Simulation summary

Crystal & Case & Functional & Remark & Initial-state In 1s core-level binding energy shift relative to the In average in the defect-free film [eV] & ΔE_B(In 1s, initial state) with respect to the same site in the defect-free cell [eV] \\
\hline
amorphous InGaZnO4 of low density (5.53 g/cm³) & In atom (bonded to 6 O; 3.98 Å from the defect) at an O vacancy holding one H (charge -1; as H on metal; the missing O was bonded to 4 In; nearest metals In at 1.9 Å, In at 2.0 Å, In at 2.5 Å, In at 2.7 Å and Ga at 3.6 Å) & r2SCAN & not checked against measurements; a learned potential made the glass; metals trap two of the electrons, and in HSE06 such forms are almost never as stable as charge +1; includes a lasting rearrangement of the glass; without the cell's charged background, about 0.2 eV higher per unit of positive charge; with the core hole its sign may differ & 0.13 & -0.06 \\